- free-standing (011) slab of monoclinic (P21/c) HfO2 with 16 cation layers, nothing adsorbed on either face: one-shot HSE06 on r2SCAN+rVV10 orbitals and geometries (remark: this method missed its lab check; the k-mesh can miss a band edge) bulk-referenced ionization potential (average of the two surfaces) 7.09 eV
- freestanding (111)-oriented ZrO2 thin film 6 cation layers thick, cut from the ferroelectric orthorhombic Pca2_1 phase, polar axis [001], no adsorbates: r2SCAN+rVV10 (remark: the same calculation in HSE06 missed its lab check; the k-mesh can miss a band edge) depth of the bulk valence band maximum below the vacuum level of the positive polar face 6.52 eV, ionization energy from the bulk VBM at the negative polar surface 8.35 eV
- freestanding (011)-oriented Hf0.5Zr0.5O2 thin film 8 cation layers thick, cut from the ferroelectric orthorhombic Pca2_1 phase, polar axis c, Hf and Zr in alternate planes, at +1.5% biaxial strain, bare, faces named by its polarization as cut: HSE06 on r2SCAN+rVV10 geometries (remark: not checked against measurements; the film left that phase as it relaxed, and what it became depends on the search; the k-mesh can miss a band edge) IE (positive polar face) 6.96 eV, ionization energy (IE) at the face with negative polarization charge 6.95 eV, E_ea (positively polarised face) 1.62 eV, electron affinity E_vac − E_C on the side with negative bound polarization charge 1.61 eV, calculated E_gap (counting any surface states) 5.3 eV